DFT results

ordered Si0.5Ge0.25Sn0.25 (#187), neutral Sn vacancy defect, supercell size: 32 atoms, reference: pure elements | DFT (r2SCAN) (remark: doubtful: it includes the strain energy of another functional's geometry) | energy of formation 1.96 eV
Zr2SeTe3 (P3m1), neutral Se interstitial, 24-atom cell, from the pure elements | DFT (LDA) (remark: doubtful: it includes the strain energy of another functional's geometry) | energy of formation 0.32 eV